Calculated properties

1. LaFeHf2N4 (Cmcm): r²SCAN g(E_F) 0.18 per eV per atom